Computed values

formula; space group; system; theory; remark; result
GaAlTe2 (gallium aluminum telluride); #187; V_Te defect, crystallographic position 2i, (x, y, z) = (2/3, 1/3, 0.14); DD-RSH-CAM; -; "transition level above valence band (0/-1) 0.79 eV; transition level below conduction band (0/-1) 0.64 eV; transition level above valence band (-1/-2) 1.09 eV; transition level below conduction band (-1/-2) 0.34 eV"
SiSe2 (silicon diselenide); #140; B_Si defect; DFT-HSE06; -; "transition level above valence band (0/-1) 0.84 eV; transition level below conduction band (0/-1) 1.67 eV"
dolomite calcium magnesium carbonate; #148; V_O defect; r2SCAN with HSE06 band edges; -; "transition level above valence band (+2/+1) 2.27 eV; transition level below conduction band (+2/+1) 4.94 eV; transition level above valence band (+1/0) 2.72 eV; transition level below conduction band (+1/0) 4.50 eV; transition level above valence band (0/-1) 5.86 eV; transition level below conduction band (0/-1) 1.35 eV"
benitoite-type KMgP3O9; -; C_O defect, 12l site at (0.07, 0.41, 0.12); DFT-HSE06; -; "transition level above valence band (+3/+2) 0.97 eV; transition level below conduction band (+3/+2) 6.04 eV; transition level above valence band (+2/+1) 1.24 eV; transition level below conduction band (+2/+1) 5.77 eV; transition level above valence band (+1/0) 2.59 eV; transition level below conduction band (+1/0) 4.42 eV"
Ag2GeTeS2; Imm2; substitutional holmium on the silver site; r2SCAN+rVV10 with HSE06 band edges; "further charges may be stable; 4f levels left out"; "transition level above valence band (+2/0) 0.78 eV; transition level below conduction band (+2/0) 0.21 eV"
Ga3O3(PO4); R3m; Zn on Ga's site; r2SCAN with HSE06 band edges; further charges may be stable; "transition level above valence band (0/-1) 1.88 eV; transition level below conduction band (0/-1) 3.56 eV"
ZnAl2GeN4; #121; Al_Zn defect; DFT-HSE06; -; "transition level above valence band (+1/0) 4.18 eV; transition level below conduction band (+1/0) 0.05 eV"
SrCaSn intermetallic; #62; Li_Sr defect; DD-RSH-CAM; -; "transition level above valence band (0/-1) 0.01 eV; transition level below conduction band (0/-1) 0.60 eV"